DFT results

carbon (C) [Fd-3m, No. 227], germanium-hydrogen pair (Ge_C–H_i), net magnetization 1 μB (q = 0), 0 μB (q = -1), metastable geometry for q = 0
functional: hybrid DFT (HSE06)
remark: the pair isn't bound at some charges
trap level Et − Ev (0/1-): 3.88 eV
trap depth Ec − Et (0/1-): 1.42 eV

moly disilicide (MoSi2) [I4/mmm, No. 139], unsupported (101) film with a thickness of 0.59 nm, made, 6-atomic-layer slab, Si-terminated on both sides, unrelaxed spacing of 0.99 Å to the subsurface Mo layer, ordered N adlayer of 7.4 atoms/nm² on the top surface
functional: PBEsol on rescaled r2SCAN geometries
remark: partly reconstructed from the ideal cut; functionals differ widely on its moments
largest local magnetic moment on any atom: 0.00 μ_B

bare GaAs (110) substrate, surface As atom (bonded to 3 Ga, and to Ga of the adsorbate; 0.2 Å below the adsorbate-free surface's top heavy atom; one of 2 alike) beside reacted GaEt3 (split into C4H10Ga (on As) and C2H5 (on Ga)), 0.74 nm⁻² coverage
functional: HSE06 ΔSCF on r2SCAN+rVV10 geometries
remark: its lab check passed, but had no case like this; its calibration, in a metal, may not carry over; other products may be lower
BE(As 3d5/2) relative to E_vac of the surface prior to adsorption (single-line experimental calibration): 45.72 eV

nickel (Ni) [Fm-3m, No. 225], {100}-microfaceted close-packed step (A step) on the (111) surface, no reconstruction, monolayer-high, from the (335) vicinal surface with 7.8 Å wide terraces
functional: RPBE on rescaled PBEsol geometries
remark: the same calculation in r2SCAN+rVV10 missed its lab check
ledge formation energy per edge repeat unit: 360 meV
step formation energy β per unit length: 143.4 meV/Å

isolated Fe adatom on single-layer WS2, before reaction with the surface
functional: HSE06+D3(BJ)//r2SCAN+rVV10
remark: the same calculation in r2SCAN+rVV10 missed its lab check
adatom adsorption energy vs. free atom, sign chosen so that positive means bound: 0.78 eV

aqueous oxidation of the Si-H bond of Si-H on the dimer of a nine-atom cage cut from Si(100) and capped with H (a cluster model of silicon) by H2SO5, +3 explicit H2O, [preassociated etchant] = 1 M, one-step oxidation
functional: ωB97M-V/C-PCM//B3LYP-D4
remark: this method missed its lab check
G(reactant complex) − G(separated reactants) at 25 °C: 30.1 kJ/mol
G(product complex) − G(separated reactants) at 25 °C: -391.8 kJ/mol

a-In-Zn-O (cation ratio In:Zn = 1:2), In atom (bonded to 6 O; 2.25 Å from the defect) at an O vacancy with two H 4.1 and 4.2 Å away (charge 0; as two H on metals; the missing O was bonded to 4 In; the metals nearest to the vacant site are In at 2.3 Å, In at 2.6 Å, In at 2.6 Å, In at 2.8 Å and Zn at 3.0 Å)
functional: DFT (r2SCAN)
remark: not checked against measurements; a learned potential made the glass; with the core hole its sign may differ
initial-state In 1s core-level binding energy shift relative to the In average in the defect-free film: -0.22 eV
ΔEB(In 1s, initial state) with respect to the same site in the defect-free cell: -0.48 eV

baddeleyite-type hafnium(IV) oxide, silicon-tungsten pair (SiHf–WHf), charge +1, spin 1/2, about C1 symmetry, nucleus: Hf with 7 O at 2.06 to 2.28 Å, 3.43 Å from the atom with the most spin
functional: DD-PBE0 on HSE06 geometries
integrated spin magnetization in the atom's Voronoi volume: 0.005 electrons

zincite (zinc monoxide), copper-vacancy pair (CuZn–VO), spin magnetic moments of 0 and 1 μB in charge states +1 and 0, respectively
functional: hybrid DFT (HSE06)
remark: a lower electronic state was found; one charge is never the lowest (negative U); one vibration describes it poorly; from an extrapolated curve; such values missed their lab check
Huang–Rhys factor S for relaxation in charge state 0 from the geometry of charge state +1: 65

gas-phase protolysis TiH2CpCl + H2 → TiH3Cp + HCl
functional: r2SCAN-D4//ωB97X-D3(BJ)
remark: the same calculation in ωB97M-V missed its lab check on transition metals' reaction enthalpies
ΔrH(298 K): 217.9 kJ/mol

Ca-deficient perovskite CaTiO3 with 1 Ca-site vacancy and 1 Ca-site Ti per 8 f.u., minimum-energy configuration among those tried, full stress relaxation, space group 25, pseudocubic axes a ≤ b ≤ c
functional: DFT-PBEsol
remark: not checked against measurements; the perovskite cell's tilts and polarity may come from its cation order
mean bridging-anion bond angle between neighbouring octahedra: 149.5 °

zinc-blende indium monophosphide, phosphorus-phosphorus pair (PIn–PIn), charge +2, Cs symmetry, local vibrational mode: the 5th highest of 12 found about its light atoms
functional: DFT (r2SCAN)
remark: the defect has a further local mode, which wasn't calculated; further local modes may be missing; may depend on the cell's size and k-points
E_kin(atom)/E_kin(mode) for P at 2.28 Å from the defect P (smaller ratio of 2 such atoms): 0.04
deviation of the mode displacement from a ⟨110⟩ axis for the defect P farther from its nearest P: 0 °

cobalt monosilicide (CoSi) [P213, No. 198], unsupported (111) film with a thickness of 1.77 nm, made, thickness: 28 atomic layers, surfaces: nonequivalent, top termination: Co, cut 0.71 Å above the next Si layer
functional: DFT (r2SCAN)
remark: magnetic here, unlike the bulk, perhaps spuriously; functionals differ widely on its moments
largest local magnetic moment on any atom: 0.85 μ_B
lowest signed atom-resolved magnetic moment (positive along the largest moment): -0.50 μ_B
sum of local magnetic moments per 56-atom cell: 6.36 μ_B

amorphous oxide with a metal composition of In:Ga:Zn = 5:1:3, O atom (of a hydroxyl; neighbours Zn at 2.04 Å (which has 4 O), Zn at 2.04 Å (4 O), In at 2.26 Å (6 O); H at 0.978 Å; 0.98 Å from the defect) at interstitial H (charge -1; as a hydroxyl; nearest metals Zn at 2.6 Å, In at 2.6 Å, Ga at 2.6 Å, Zn at 2.6 Å and Ga at 2.7 Å)
functional: HSE06 ΔSCF on r2SCAN geometries
remark: a learned potential made the glass; it may ionize in a larger cell; metals trap two of the electrons, and in HSE06 such forms are almost never as stable as charge +1; includes a lasting rearrangement of the glass; without the cell's charged background, about 0.2 eV higher per unit of positive charge
O 1s core-level binding energy shift relative to the O average in the defect-free film: 1.07 eV

amorphous oxide with a metal composition of In:Ga:Zn = 2:1:2, O atom (neighbours Ga at 1.83 Å (which has 4 O), Zn at 1.91 Å (4 O), Zn at 1.97 Å (4 O); 3.27 Å from the defect) at an O vacancy holding one H (charge +1; as H on metal; the missing O was bonded to 1 In, 1 Ga and 1 Zn; nearest metals Ga at 1.7 Å, In at 2.3 Å, Zn at 2.4 Å, In at 3.3 Å and Zn at 3.3 Å)
functional: DFT (r2SCAN)
remark: not checked against measurements; a learned potential made the glass; without the cell's charged background, about 0.2 eV higher per unit of positive charge; with the core hole its sign may differ
initial-state O 1s core-level binding energy shift relative to the O average in the defect-free film: -0.24 eV
ΔEB(O 1s, initial state) with respect to the same site in the defect-free cell: -0.76 eV

dipalladium silicide (Pd2Si) [P-62m, No. 189], tantalum at the palladium position (TaPd), most favorable crystallographically distinct site, rich conditions limited only by the pure elements or spontaneous vacancies, no other intermetallics or compounds included
functional: PBEsol on r2SCAN geometries
remark: not checked against measurements
defect formation energy of dissolved Ta, Pd-rich chemical potentials, bulk Ta reference: 1.23 eV
defect formation energy of dissolved Ta, Si-rich chemical potentials, bulk Ta reference: 0.08 eV